First-principles data

With r²SCAN, we obtain for Sc2CoRh (P4/mmm) a nearest neighbours (Sc–Co) of 2.76 Å and a nearest neighbours (Sc–Rh) of 2.76 Å.
With r2SCAN+U+rVV10, we obtain for VPb$_3$Br$_2$Cl$_6$ (C2/m, no. 12) a nearest neighbours (V–Cl) of 2.50 Å, a nearest neighbours (Pb–Cl) of 2.90 Å and a nearest neighbours (Pb–Br) of 2.97 Å.
With r²SCAN, we obtain for RuW$_2$Ta$_3$ (P4/mmm, no. 123) a nearest neighbours (Ta–Ru) of 2.77 Å and a nearest neighbours (Ta–W) of 2.77 Å.
With r2SCAN+rVV10, we obtain for La$_2$N (R$\bar{3}$m, no. 166) a nearest neighbours (La–N) of 2.57 Å.
With r2SCAN+rVV10, we obtain for Sr2Pd4SnBi3 (P-4m2) a nearest neighbours (Pd–Bi) of 2.69 Å, a nearest neighbours (Pd–Sn) of 2.74 Å and a nearest neighbours (Sr–Pd) of 3.54 Å.
With r²SCAN, we obtain for Na$_2$ZnPO$_5$H (P2$_1$/c, no. 14) a nearest neighbours (H–O) of 0.98 Å, a nearest neighbours (P–O) of 1.52 Å, a nearest neighbours (Zn–O) of 1.93 Å and a nearest neighbours (Na–O) of 2.28 Å.
Calculations on PtRhVTa (Pmmm, no. 47) with r²SCAN yield a nearest neighbours (Ta–Rh) of 2.75 Å and a nearest neighbours (V–Pt) of 2.75 Å.
Calculations on AgSr$_2$Sb (Amm2, no. 38) with r2SCAN+rVV10 yield a nearest neighbours (Ag–Sb) of 3.01 Å, a nearest neighbours (Sr–Ag) of 3.36 Å and a nearest neighbours (Sr–Sb) of 3.36 Å.
With r²SCAN, we obtain for Ir$_2$NbHfCa (I$\bar{4}$m2, no. 119) a nearest neighbours (Ir–Ir) of 2.56 Å, a nearest neighbours (Hf–Ir) of 2.63 Å, a nearest neighbours (Nb–Ir) of 2.63 Å and a nearest neighbours (Ca–Ir) of 3.41 Å.
With r2SCAN+rVV10, we obtain for CsRbSe5 (Cm) a nearest neighbours (Se–Se) of 2.36 Å, a nearest neighbours (Rb–Se) of 3.54 Å and a nearest neighbours (Cs–Se) of 3.56 Å.
Calculations on InIrZr (Pnma, no. 62) with r²SCAN yield a nearest neighbours (Zr–Ir) of 2.62 Å and a nearest neighbours (Ir–In) of 2.69 Å.
With r2SCAN+U, we obtain for Ni$_3$CuLi$_4$O$_8$ (C2/m, no. 12) a nearest neighbours (Cu–O) of 1.84 Å, a nearest neighbours (Ni–O) of 1.88 Å and a nearest neighbours (Li–O) of 1.99 Å.